First-principles data

When cubic Y2O3 in Ia-3 is calculated with DFT (r2SCAN), the density is 5.02 g/cm3, the E$_{compound}$ − E$_{competing}$ phases is -550 meV/atom and the E$_{coh}$ per atom is 7.22 eV atom⁻¹. Experimentally, Y2O3 (Ia-3) has a density of 5.03 g/cm³ (cubic, X-ray density) and a cohesive energy of 7.27 eV per atom (cubic, atomization enthalpy at 298 K, thermochemical cycle).
We ran DFT (r2SCAN) on Al$_{2}$NiMn in I4/mmm and found that its density is 5.47 g/cm3, its E$_{compound}$ − E$_{competing}$ phases is 82 meV/atom, its E$_{coh}$ per atom is 4.18 eV atom⁻¹ and its electronic density of states at the Fermi level N(E$_{F}$) is 0.56 per eV per atom.
When CaYGaGeO6 in Pc is calculated with r²SCAN+rVV10, the density is 5.75 g/cm3, the E$_{compound}$ − E$_{competing}$ phases is 42 meV/atom and the E$_{coh}$ per atom is 5.90 eV atom⁻¹.
When GeTe$_{2}$ in P4$_{2}$/nmc is calculated with r²SCAN+D4, the density is 5.50 g/cm3, the E$_{compound}$ − E$_{competing}$ phases is 44 meV/atom and the electronic density of states at the Fermi level N(E$_{F}$) is 0.06 per eV per atom.
We ran DFT (r2SCAN) on AgLu$_{7}$Ge$_{4}$O$_{20}$ in C2/c and found that its density is 7.56 g/cm3, its E$_{compound}$ − E$_{competing}$ phases is 56 meV/atom and its E$_{coh}$ per atom is 6.11 eV atom⁻¹.
When Tl$_{2}$Hf$_{5}$B$_{8}$ in P$\bar{3}$m1 is calculated with DFT (r2SCAN), the density is 12.12 g/cm3, the E$_{compound}$ − E$_{competing}$ phases is 53 meV/atom, the E$_{coh}$ per atom is 6.51 eV atom⁻¹ and the electronic density of states at the Fermi level N(E$_{F}$) is 0.32 per eV per atom.
When ScSe$_{3}$ in Cmcm is calculated with rev-vdW-DF2, the density is 5.53 g/cm3, the E$_{compound}$ − E$_{competing}$ phases is 37 meV/atom and the electronic density of states at the Fermi level N(E$_{F}$) is 0.19 per eV per atom.
We ran DFT (r2SCAN) on Pt$_{3}$Co$_{2}$Nb$_{10}$ in Pmn2$_{1}$ and found that its density is 11.00 g/cm3, its E$_{compound}$ − E$_{competing}$ phases is 27 meV/atom, its E$_{coh}$ per atom is 6.41 eV atom⁻¹ and its electronic density of states at the Fermi level N(E$_{F}$) is 0.81 per eV per atom.